With time-dependent r2SCAN, we obtain for B2 TiPt (Pm-3m) a TDDFT principal electron energy-loss peak position of 24.3 eV.